First-principles data

trigonal Sn2C3Si3 in P3m1, #156; LDA; density of states within about 0.2 eV of the Fermi level: 0.271 states/eV per atom
monoclinic strontium titanium tin oxide (Sr2TiSnO6) in C2/m, #12; PBE; mean distance from the Ti site to its 6 nearest neighbours: 1.980 Å
hexagonal VAu2CS in P-6m2, #187, in the unit cell of Tl2VCS; r2SCAN; density of states within about 0.2 eV of the Fermi level: 0.889 states/eV per atom
half-Heusler SnPdZr, +1.5% (111) biaxial strain, out-of-plane dimension fixed; MACE-MPA-0 (machine-learned potential); lowest optical phonon at the zone centre (negative if imaginary): 155.2 cm⁻¹
TaCuAl in Amm2, at 2 GPa; PET-OMAD-S (machine-learned potential); volume: 14.0 Å³/atom
half-Heusler HfNiSn in F-43m, -1.5% uniaxial strain along [111]; PET-MAD-S 1.6 (machine-learned potential); lowest optical phonon at the zone centre (negative if imaginary): 171.4 cm⁻¹
monoclinic Nb3Ta3C2N4 in Pm, #6; PBE; density of states within about 0.4 eV of the Fermi level: 0.246 states/eV per atom
cubic potassium lanthanum titanium oxide (KLaTi2O6) in Fm-3m, #225, in the unit cell of KLaHf2O6; LDA+U; calculated smallest direct gap: 1.780 eV